Computed values

* Cr1 Li1 O4 P1 (I-4, #82): GGA-PBEsol (remark: doubtful) hole conductivity effective mass (directional harmonic mean) 6.401 m₀, maximum atom-resolved spin moment 3.582 Bohr magnetons
* In2Al3BN6 (P3m1): r2SCAN meta-GGA hole conductivity effective mass (directional harmonic mean) 0.651 m₀
* Cd1 O4 Sn2 Zn1 (P4mm, #99): AM05 hole conductivity effective mass (directional harmonic mean) 0.675 m₀
* monoclinic AlNbO4, (100) biaxial strain, ε = +3%: optB86b-vdW (remark: doubtful) hole conductivity effective mass (directional harmonic mean) 3.443 m₀
* Sc4GaN5 (R-3m), on the lattice of Sc4InN5: DFT-LDA (remark: doubtful: the gap is so narrow that the bands may be inverted) hole conductivity effective mass (directional harmonic mean) 0.630 m₀
* Ga2 In1 N3 (P63/mcm, #193): r2SCAN+rVV10 (remark: doubtful) hole conductivity effective mass (directional harmonic mean) 2.275 m₀
* In1 N2 Sc1 (Pmm2, #25), biaxially strained by +1.5% in the (001) plane, cell otherwise fixed: SCAN (remark: doubtful) hole conductivity effective mass (directional harmonic mean) 0.841 m₀
* Cu2ScAlO4 (P-3m1): PBE+U (remark: doubtful) hole conductivity effective mass (directional harmonic mean) 2.854 m₀
* ScAlN2 (R-3m), +2% biaxial strain in the (11-20) plane, other dimensions held: vdW-DF-cx hole conductivity effective mass (directional harmonic mean) 0.486 m₀, ΔE vs. the undeformed cell 13.53 meV atom⁻¹, mean in-plane stress σ_∥ (positive = tensile) 10.52 GPa
* Ba1 Ca1 O6 Zr2 (Pmm2, #25): GGA-PBEsol (remark: doubtful) hole conductivity effective mass (directional harmonic mean) 1.866 m₀
* GeSi4C5 (I-4m2): GGA-PBE hole conductivity effective mass (directional harmonic mean) 0.465 m₀, Hill shear modulus 177.8 GPa, VRH Young's modulus 413.4 GPa, elastic constant C11 474.6 GPa, elastic constant C12 17.68 GPa
* O3 Si1 Zn1 (Ibam, #72), [100] axis strained uniaxially by -0.75%: GGA-PBEsol hole conductivity effective mass (directional harmonic mean) 1.717 m₀, ΔE vs. the undeformed cell 0.122 meV atom⁻¹, tension-positive uniaxial stress -0.314 GPa
* Ge1 O6 Si1 Zr1 (P2, #3): r2SCAN meta-GGA (remark: doubtful) hole conductivity effective mass (directional harmonic mean) 2.717 m₀
* Sr2ZrTiO6 (Fm-3m): GGA-PBE (remark: doubtful) hole conductivity effective mass (directional harmonic mean) 1.243 m₀
* MgZnGeO4 (I212121): GGA-PBE (remark: doubtful) hole conductivity effective mass (directional harmonic mean) 3.140 m₀
* Ba1 O3 Zr1 (I4/mcm, #140), -1.5% [001] uniaxial strain, lateral dimensions fixed: r2SCAN meta-GGA (remark: doubtful) hole conductivity effective mass (directional harmonic mean) 1.336 m₀
* Ca1 O6 Pb1 Ti2 (I-42m, #121): r2SCAN meta-GGA (remark: doubtful) hole conductivity effective mass (directional harmonic mean) 1.123 m₀
* Cr1 La2 O6 (I-42m, #121), (001) biaxial strain, ε = -1.5%: GGA-PBE (remark: doubtful) hole conductivity effective mass (directional harmonic mean) 2.528 m₀
* ZrPtS4 (P-1): DFT-LDA hole conductivity effective mass (directional harmonic mean) 0.801 m₀
* Mo2 S3 Se1 (P-3m1, #164), shear strain of +3% between the [1-100] and [11-20] directions: PBE+D3(BJ) hole conductivity effective mass (directional harmonic mean) 0.850 m₀, ΔE vs. the undeformed cell 4.214 meV atom⁻¹, shear stress σ_s 2.515 GPa
* Nb2 O6 Pb1 (R3, #146): GGA-PBE hole conductivity effective mass (directional harmonic mean) 2.219 m₀
* Ge4 S1 Se3 (Pmc21, #26), [100] axis strained uniaxially by -3%: rev-vdW-DF2 (remark: doubtful) hole conductivity effective mass (directional harmonic mean) 0.401 m₀
* Ge1 Mg2 O6 Si1 (R3, #146), biaxially strained by +1% in the (0001) plane, cell otherwise fixed: GGA-PBEsol hole conductivity effective mass (directional harmonic mean) 2.304 m₀, ΔE vs. the undeformed cell 3.013 meV atom⁻¹, mean in-plane stress σ_∥ (positive = tensile) 5.294 GPa
* Hf2 O9 Sr3 Zr1 (P4/mmm, #123), (001) biaxial strain, ε = +3%: GGA-PBEsol (remark: doubtful) hole conductivity effective mass (directional harmonic mean) 1.289 m₀